First-principles data

1. TiW2Re in Immm, (112) surface: DFT-r2SCAN molecular CO adsorption energy (DFT, r2SCAN) -2.49 eV